Simulation summary

the (114) tetragonal ZrSiSb surface [I4/mmm, tetragonal] was studied in r²SCAN, where its work function equals 4.5 eV.